First-principles data

With optB88-vdW//r2SCAN+rVV10, we obtain for HfCl4 adsorbed on a full inhibitor layer of ethanol (bound by EtOH + OH* → C2H5O* + H2O; 4.5 per nm²) on hydroxylated m-ZrO₂(1̄11) surface (4.5 bridging OH/nm²) (1.33 nm² cell) (remark: not checked against measurements) a molecular adsorption energy (negative if bound) of -0.55 eV.
With DFT (LDA), we obtain for B1 MgO with 2 substitutional Be on the Mg sublattice per 16-formula-unit supercell (one quasi-random cell, (111) film at +1% biaxial strain, space group P1, pseudocubic axes a ≤ b ≤ c) (remark: not checked against measurements) a lattice constant a of 4.157 Å, a lattice constant b of 4.158 Å, a lattice constant c of 4.171 Å, a volume per formula unit of 18.02 Å³ and a largest deviation of a cell angle from 90° of 1.1 degrees.
With harmonic transition-state theory on optB88-vdW//rev-vdW-DF2, we obtain for the elementary step MoOF₂* + * → MoOF* + F* on Mo(110) (remark: the same calculation in rev-vdW-DF2 missed its lab check on barriers) a log10 of the forward rate constant in s⁻¹ (200 °C) of 7.8, a log10 of the forward rate constant in s⁻¹ (300 °C) of 8.6, a log10 of the forward rate constant in s⁻¹ (400 °C) of 9.2 and a log10 of the backward rate constant in s⁻¹ (300 °C, per site at unit coverages) of 5.7.
With LDA on r2SCAN geometries, we obtain for the (111) APB in Ni₃Si (Pm3̄m, #221) (with a shift of 1/2[1-10]) (remark: the same calculation in r2SCAN missed its lab check) a fault energy of 575 mJ/m².
Calculations on the ionization equilibrium [WO₂F₃(H₂O)]⁻ ⇌ H⁺ + [WO₂F₃(OH)]²⁻ in water with ωB97M-V/SMD//B3LYP-D4 with 12 explicit outer waters plus a DLPNO-CCSD(T) correction found without them (remark: the same calculation in ωB97M-V/SMD missed its lab check; the method's mean absolute error on like measurements is 1.9 log units) yield a pKa at 25 °C of 7.4.
Calculations on the reaction Hf(MeCp)2Me2 → Hf(MeCp)Me2* + MeCp* (Hf(MeCp)2Me2 = dimethylbis(methylcyclopentadienyl)hafnium) on bare Pt(111) (1.07 nm² cell, gas at 10 Pa) with transition-state theory on rev-vdW-DF2//r2SCAN+rVV10 (remark: this method missed its lab check on sticking probabilities; a higher saddle may lie on the way; a lower, reacted state exists; crowded by its periodic images; its electronic state is in doubt; the saddle may be that of another motion) yield a log10 of the net rate per site in s⁻¹, ignoring competing reactions (150 °C) of 4.1, a log10 of the net rate per site in s⁻¹, ignoring competing reactions (250 °C) of 4.1, a log10 of the net rate per site in s⁻¹, ignoring competing reactions (350 °C) of 4.0 and a log10 of the net rate per site in s⁻¹, ignoring competing reactions (450 °C) of 4.0.
Calculations on tetrakis(dimethylamido)hafnium adsorbed on a full inhibitor layer of butylphosphonic acid (bound by BuPO3H2 + OH* → PC4H10O3* + H2O; 3.4 per nm²) on amorphous SiO2 with 4.1 OH per nm² (1.45 nm² cell, gas at 10 Pa) with transition-state theory on HSE06-D3(BJ)//r2SCAN+rVV10 (remark: not checked against measurements; one patch of a glass that a learned potential made; the slab has a lower form; with estimated vibrations) yield a log10 of the equilibrium fractional coverage by the intact molecule, ignoring reactions (250 °C) of -9.2.
With PBE0-D3(BJ)//ωB97X-D3(BJ), we obtain for the gas-phase dissociative electron attachment e⁻ + TeH(tBu) → Te(tBu) + H⁻ (remark: not checked against measurements) a thermochemical threshold energy at 0 K of 2.08 eV.
Calculations on Al(CH₃)F(a) → Al(CH₃)(a) + F(a) on the Al-terminated (100) face of RuAl with harmonic transition-state theory on r2SCAN+rVV10//rev-vdW-DF2 (remark: the same calculation in rev-vdW-DF2 missed its lab check on barriers) yield a log10 of the forward rate constant in s⁻¹ (200 °C) of 0.7, a log10 of the forward rate constant in s⁻¹ (300 °C) of 2.7, a log10 of the forward rate constant in s⁻¹ (400 °C) of 4.2 and a log10 of the backward rate constant in s⁻¹ (300 °C, per site at unit coverages) of 10.6.
With r2SCAN+rVV10, we obtain for a free-standing (10-10) film of 6 cation layers cut from wurtzite (P63mc) AlN (in-plane lattice relaxed, with areas as cut, bare) (remark: not checked against measurements) a spacing between cation layers 1 and 2 (counted from the surface, mean of both faces) of 2.602 Å, a spacing between cation layers 2 and 3 (counted from the surface, mean of both faces) of 2.665 Å and a spacing between cation layers 3 and 4 (counted from the surface, mean of both faces) of 2.673 Å.
With r2SCAN+rVV10, we obtain for SF6 adsorbed on bare θ-TaN(0001), ending in Ta (coverage 1.12 per nm², reacted: split into SF (on Ta) and 5 × F (on Ta), 5 S-F bonds opened) (remark: this method missed its lab check; the surface is metastable, as it has a lower form; other products may be lower) a reactive adsorption energy from the gas (negative if exothermic) of -17.86 eV.
Calculations on the reaction CHNH* → HCN* + H* on Al-terminated θ-CuAl2(001) with RPBE//rev-vdW-DF2 yield an activation barrier from the adsorbed reactant of 1.66 eV.